DFT results

r2SCAN+rVV10 gives a loss peak (mostly the O-H stretch of weakly hydrogen-bonded OH bonded to Si) in the infrared difference spectrum (after less before, reacting groups only, field normal to the surface, 20 cm-1 line width) of the step Mg-O-H* + HfCl4 → Mg-O-HfCl3* + HCl (earlier: MgCp2 binds at O-H and loses Cp as CpH, then H2O replaces the grafted group's Cp with OH, releasing CpH) on α-cristobalite SiO2(101) with 4.9 single silanols per nm² (1.6 nm² cell) (remark: such values missed their lab check in r2SCAN+rVV10; other bonds also changed, which the equation doesn't show; the product may have lower forms) a harmonic wavenumber of 3658 1/cm.